Computed values

compound  symmetry  system  functional  remark  result  lab value
intermetallic Pd4Ag  Immm  -  MACE-MPA-0 (machine-learned potential)  -  E_f -0.01 eV per atom  -
rubidium gold cadmium sulfide (RbAuCdS2)  Pcca  neutral antisite Au on the Cd sublattice (Au_Cd), 40-atom cell  GGA-PBEsol  doubtful: the moment doesn't fit the electron count, so bands are partly filled on this k-mesh  theoretical largest Eg near the Fermi energy 1.406 eV; theoretical energy gap between occupied and unoccupied states 0.000 eV  undoped RbAuCdS2 (orthorhombic): band gap 2.81 eV
intermetallic Ba2MgBi2  C2/c  Na dopant on a Mg site (Na_Mg), 1 in 6  DFT-LDA  doubtful: it includes the strain energy of another functional's geometry  substitution energy E_sub 0.63 eV  -
titanium copper silicide (Ti3Cu4Si2)  P-62m  -  r2SCAN meta-GGA  -  DOS within ~0.4 eV of EF 0.473 states/eV per atom  -